First-principles data

Formula & Space group & Case & Functional & Remark & N(E) within ~0.4 eV of EF [states/eV per atom] \\
\hline
InAl3N3As & P3m1 & neutral As-on-Al antisite (next to 1 N), under +3% of biaxial strain in the (0001) plane (on the ordered crystal's own axes), 32-atom cell & DFT-PBEsol & - & 0.079 \\
tetragonal AgAl2CuSc4 & No. 123 & - & DFT-r2SCAN & - & 0.666 \\
cubic FeTi & No. 221 & - & DFT-PBEsol & - & 0.401 \\
trigonal AlN2Zr & No. 164 & - & DFT-PBEsol & - & 0.243 \\
MoVS4 & Pmma & - & PBE+D3(BJ) & doubtful & 0.466 \\
HfNbCN & R3m & - & DFT-PBE & - & 0.332 \\
trigonal Co3Ge2SiTi3 & No. 143 & neutral Co antisite on the Ti site (Co_Ti), 27-atom supercell & vdW-DF-cx & doubtful: the average over energy may be far from the value at the Fermi level itself, and can even change the other way & 0.791 \\
hexagonal S4TaW & No. 187 & As replacing S (As_S) (next to 3 Ta), 1/16 substitution & rev-vdW-DF2 & - & 0.369 \\
TaNbC2 & C2 & - & DFT-r2SCAN & - & 0.542 \\
orthorhombic ordered Hf0.25Ti0.75N & No. 47 & P replacing N (P_N) (site 2 of 3), 6.25% P doping & PW91 & - & 0.400 \\
orthorhombic Al2Au2Th & No. 67 & Cd replacing Au (Cd_Au) (5-fold site), 1/12 substitution & DFT-PBEsol & - & 0.403 \\
rhombohedral CNNbZr & No. 160 & S replacing N (S_N), 14.3% S doping & DFT-PBEsol & - & 0.340 \\
rock-salt columbium carbide & No. 225 & neutral missing C atom (V_C), 32-atom supercell & rev-vdW-DF2 & - & 0.381 \\
cubic Sn3Y & - & neutral Y antisite on the Sn site (Y_Sn), 32-atom supercell & DFT-PBEsol & - & 0.544 \\
LiRhAl2 & Fm-3m & neutral Al-on-Rh antisite, 32-atom cell & DFT-PBE & - & 0.311 \\
trigonal S3SeTaW & No. 156 & neutral Ta self-interstitial (Ta_i), 24-atom supercell & DFT-PBE & - & 0.317 \\